Calculated properties

NbO-type molybdenum mononitride | PBEsol+DMFT | largest lasting moment of a d shell in the paramagnet 0.089 μB | largest instantaneous moment of a d shell 1.704 μB | mass enhancement of the quasiparticles 1.109